Simulation summary

| Crystal | System | Method | Remark | Result |
|---|---|---|---|---|
| a-InGaZnO (In:Ga:Zn = 2:2:1) | O atom (bonded to 1 In, 1 Ga and 1 Zn; 3.23 Å from the defect) at interstitial H (charge +1; as a hydroxyl; nearest metals Ga at 2.3 Å, Ga at 2.5 Å, Ga at 2.6 Å, In at 2.7 Å and In at 3.5 Å) | LAK on r2SCAN geometries | such values missed their lab check; a learned potential made the glass; includes a lasting rearrangement of the glass | quadrupole coupling C_Q of ¹⁷O 5.87 MHz |
| a-InGaZnO (In:Ga:Zn = 3:1:2) | Zn atom (neighbours O at 1.95, 1.95, 1.98 and 2.10 Å; nearest metal Ga at 2.98 Å), defect-free quenched configuration #3 | r2SCAN | not checked against measurements; a learned potential made the glass | initial-state Zn 1s binding-energy shift (relative to its element's mean in the defect-free film) -0.03 eV |
| amorphous In-Ga-O with In:Ga = 3:1 | In atom (bonded to 5 O; 2.45 Å from the defect) at interstitial H (charge +1; as a hydroxyl; nearest metals In at 2.5 Å, In at 2.6 Å, In at 2.8 Å, In at 2.9 Å and In at 2.9 Å) | LAK on r2SCAN geometries | such values missed their lab check, which had only other elements; a learned potential made the glass | quadrupole coupling C_Q of ¹¹⁵In -263 MHz |
| bare α-Al2O3(0001) | ordered monolayer of the thiol C11H25NS (R-SH → RS* + H*, R = 11-aminoundecyl, H* on a surface anion), 2.56 molecules per nm², 1 per cell | BEEF-vdW on rev-vdW-DF2 geometries | this kind of calculation missed its lab check; such changes were mostly too negative | change in work function on coating (the step in the vacuum level, with no band bending) -0.12 eV |
| bare (110)-oriented molybdenum surface | Si atom (bonded to 3 H and N, and to 2 Mo of the surface) of intact adsorbed trisilylamine, adsorbed at an areal density of 0.89/nm² | RPBE ΔSCF on r2SCAN+rVV10 geometries | not checked against measurements; partly dissociated, with a bond stretched by over 18%; at best metastable, as a reacted form is lower | core-level Si 2p3/2 binding-energy shift (relative to Si bonded to 3 H and N in gaseous SiH3(NSi2H6), after adding the adsorbate-free surface's work function) -2.18 eV |
| pre-reactive complex for the protonolysis reaction IrCl3 + HI → IrCl2I + HCl in the gas phase | triplet electronic state | ωB97X-D3(BJ) | - | H-Cl distance (bond that the reaction forms) 2.95 Å; H-Cl Mayer bond order (bond that the reaction forms) 0.00 |
| gas-phase reaction PtI3 → PtI2 + I | - | a collision-limit estimate on r2SCAN-D4//PBE0-D3(BJ) | not checked against measurements; spin-orbit coupling is treated only roughly | log10 of an upper bound on the high-pressure rate constant in s⁻¹ (200 °C) -0.3; log10 of an upper bound on the high-pressure rate constant in s⁻¹ (300 °C) 2.3; log10 of an upper bound on the high-pressure rate constant in s⁻¹ (400 °C) 4.2 |
| the reaction SiH3CH3* → SiH2CH3* + H* on Si-terminated NiSi2(111) | - | r2SCAN+rVV10//rev-vdW-DF2 | not checked against measurements | reaction energy (each species adsorbed separately) -0.98 eV |
| enargite-type Cu3SbS4 | lattice constants ordered c < b < a | r2SCAN | - | lattice constant a 7.551 Å; lattice constant b 6.542 Å; lattice constant c 6.265 Å |
| alpha-quartz silica | pair made of Ge incorporated on the Si sublattice and a F interstitial defect (Ge_{Si}–F_{i}), charge 0, spin 1/2, about C1 symmetry, nucleus: Si with 4 O at 1.61 to 1.62 Å, 4.29 Å from the atom with the most spin | DD-PBE0 on HSE06 geometries | HSE06, which gave the structure, may spread the hole too far | net spin on the atom (in its Voronoi cell) 0.000 electrons |
| interstitial O2 molecule in amorphous In-Ga-Zn oxide (In:Ga:Zn = 5:1:6) | at a site beside a void where it rests at charge 0 as a triplet O2 molecule, with O bonded to In at 2.64 Å, and O bonded to Zn at 2.29 Å, Zn at 2.38 Å | HSE06 | a learned potential made the glass; not checked against measurements, and a related check on crystals missed; one site in one model; includes a lasting rearrangement of the glass | effective correlation energy U -0.17 eV |
| a-InGaZnO (In:Ga:Zn = 2:1:1) | O atom (bonded to 4 In; 3.34 Å from the defect) at interstitial H (charge -1; as a hydroxyl; nearest metals Zn at 2.5 Å, Zn at 2.6 Å, In at 2.6 Å, In at 2.8 Å and Ga at 2.8 Å) | LAK on r2SCAN geometries | such values missed their lab check; a learned potential made the glass; metals trap two of the electrons, and in HSE06 such forms are almost never as stable as charge +1; includes a lasting rearrangement of the glass; the sign means little, as η is near 1 | quadrupole coupling C_Q of ¹⁷O -2.67 MHz |